Calculated properties

## AlZn (space group Pmma)
r2SCAN results
remark: doubtful: it includes the strain energy of another functional's geometry
energy of mixing from Al and Zn in the P63/mmc structure: 80.53 meV/atom

## Al₃Zn (space group P6₃/mmc)
LDA results
remark: doubtful: it includes the strain energy of another functional's geometry
energy of mixing from Al and Zn in the P63/mmc structure: 46.42 meV/atom